{"formula": "In3GaSb4", "sg": "#121", "xc": "MS1", "volume per atom [Å3/atom]": 34}
{"formula": "phi-AgIn2", "sg": "#140", "xc": "DFT-HSE06", "D(E) averaged from about 0.2 eV below to about 0.2 eV above E_F [states/eV per atom]": 0.326}
{"formula": "CdAl2SnO6", "sg": "#164", "case": "(0001)-plane biaxial strain: +1%", "xc": "r²SCAN+D3(BJ)", "out-of-plane strain normal to (0001) [%]": -2.844}
{"formula": "Zn3PbTe4", "sg": "#221", "xc": "DFT-PBEsol", "D(E) averaged from about 0.2 eV below to about 0.2 eV above E_F [states/eV per atom]": 0.262, "shear modulus (VRH average) [GPa]": 26.50, "Young's modulus (Voigt–Reuss–Hill average) [GPa]": 68.77, "single-crystal elastic constant C11 [GPa]": 99.28, "single-crystal elastic constant C12 [GPa]": 35.28, "single-crystal elastic constant C44 [GPa]": 23.36}
{"formula": "titanium monoantimonide", "sg": "#198", "xc": "PET-OMat-S (machine-learned potential)", "polycrystalline P-wave velocity [km s⁻¹]": 5.022, "polycrystalline transverse sound velocity [km s⁻¹]": 2.752, "Debye characteristic temperature from elastic data [K]": 337.4}
{"formula": "Mn2CuGaN", "sg": "#123", "xc": "PET-OMat-S (machine-learned potential)", "remark": "not the ground state", "lowest Γ-point phonon frequency excluding acoustic modes (imaginary reported as negative) [1/cm]": 88.79}
{"formula": "W2IrAg", "sg": "Pmm2", "case": "at 4 GPa", "xc": "DFT-PBEsol", "calculated band gap [eV]": 0.0}
{"formula": "Ti2HfS4Se2", "sg": "#8", "case": "at p = 4 GPa", "xc": "DFT (LDA)", "volume per atom [Å3/atom]": 18}
{"formula": "BaSrNi6", "sg": "#166", "case": "at p = 2 GPa", "xc": "PET-OMat-S (machine-learned potential)", "volume per atom [Å3/atom]": 18}
{"formula": "In2Ga3P4Sb", "sg": "Cm", "xc": "DFT-PBEsol", "CBM effective mass [mₑ]": 0.06}
{"formula": "Hf6CoTe2", "sg": "#189", "xc": "DFT-HSE06", "D(E) averaged from about 0.2 eV below to about 0.2 eV above E_F [states/eV per atom]": 0.411}
{"formula": "Ga2Al6N4Sb3As", "sg": "#8", "case": "+4.5% axial strain in the [010] direction", "xc": "DFT-r2SCAN", "unit cell dimension a [angstrom]": 12.84, "b-axis length [angstrom]": 8.592, "cell length c [angstrom]": 6.243, "ρ_calc [g/cm³]": 4.403, "mean nearest-neighbor separation [angstrom]": 2.164, "minimum distance from Sb to its nearest neighbors [angstrom]": 2.694}